r2SCAN+rVV10 predicts that half-Heusler YNiBi [F-43m] has a density ρ of 8.95 g/cm^3, an energy above the convex hull of competing phases of -6 meV atom⁻¹ and an E_coh of 4.70 eV per atom. r2SCAN predicts that tetragonal Sr2ScHO3 [I4mm] has a net magnetic moment μ of 0.0 μB per atom.